First-principles data

## Ca6SeS5 [C2/m]
DD-RSH-CAM+SOC results
calculated band gap Eg: 3.99 eV

## Ni3Au2Bi [P-6m2]
HSE06 hybrid DFT results
calculated band gap Eg: 0.00 eV

## Cu3AuAl4 [P4/mmm]
DFT-LDA results
calculated band gap Eg: 0.00 eV

## RbLuRuH6 [F-43m]
r2SCAN meta-GGA results
calculated band gap Eg: 2.52 eV

## YAgSe2 [P3m1]
DFT (PBEsol) results
calculated band gap Eg: 1.51 eV

## monoclinic sodium azide
evGW0@r2SCAN results
calculated band gap Eg: 7.90 eV

## LaHg3Al [I4mm], +1% biaxial strain in the (001) plane, other dimensions held
DFT-LDA results
calculated band gap Eg: 0.00 eV

## Sn2Si8GeC [Cm]
DFT (PBEsol) results
calculated band gap Eg: 0.00 eV

## Pb3SSe2 [I4/mmm]
HSE06 hybrid DFT results
calculated band gap Eg: 0.76 eV

## Nb4WC2N3 [P-6m2]
HSEsol results
calculated band gap Eg: 0.00 eV

## Zr2InAl [P4/mmm], +1% biaxial strain in the (100) plane, other dimensions held
HSE06 hybrid DFT results
calculated band gap Eg: 0.00 eV

## InAl2P3 [Imm2]
M05 results
calculated band gap Eg: 3.25 eV

## LuInOSe2 [P4/nmm]
r2SCAN+D3(BJ)-ATM results
calculated band gap Eg: 0.99 eV

## Li2BaHfO4 [I-42m]
r2SCAN meta-GGA results
calculated band gap Eg: 4.61 eV

## In2Ga2AlAs5 [I-4m2]
HSE06 hybrid DFT results
calculated band gap Eg: 1.09 eV

## Mo3SnS7Se [P3m1]
DFT-LDA results
calculated band gap Eg: 0.00 eV